tetragonal Bi4Sc5Te (space group I4/m, tetragonal) by GGA-PBEsol (remark: without LO-TO splitting) -> highest zone-center phonon frequency 204 cm-1
orthorhombic InZr4N2 (space group Cmcm, orthorhombic), Ga_In center, 1 out of 4 by HISS -> density of states within about 0.4 eV of the Fermi level 0.293 states/eV per atom